Calculated properties

At the r2SCAN+rVV10 level, Ba2AuZnN (barium gold zinc nitride) (P21/m) shows a formation energy of -0.60 eV per atom.
At the DFT (r2SCAN) level, K2SnF6·H2O (Fddd) shows a formation energy of -2.46 eV per atom.
At the DFT (r2SCAN) level, LaAc3N4 (Cmmm) shows a formation energy of -1.33 eV per atom.
According to DFT (r2SCAN), Cd1 F1 O4 Re1 (C2/m) has a formation energy of -1.83 eV per atom.
At the r2SCAN+rVV10 level, C8 F8 (I41/a) shows a formation energy of -0.94 eV per atom.
At the DFT (r2SCAN) level, Ge1 Ru1 S1 (Pmn21) shows a formation energy of -0.50 eV per atom.
At the r2SCAN+U+rVV10 level, Br1 Cl2 Fe1 (Imma) shows a formation energy of -0.85 eV per atom.
At the r2SCAN+U level, cebaite Ba3Ce2(CO3)5F2 shows a formation energy of -2.75 eV per atom.
According to DFT (r2SCAN), Ca2Pt2In intermetallic (Immm) has a formation energy of -0.97 eV per atom.
At the DFT (r2SCAN) level, Fr3 I1 O5 (Cmcm) shows a formation energy of -1.18 eV per atom.
According to r2SCAN+rVV10, Sb3 Sc4 Te1 (Cmmm) has a formation energy of -1.21 eV per atom.
At the DFT (r2SCAN) level, MnFe5Ge3 (P-31m) shows a formation energy of 0.01 eV per atom.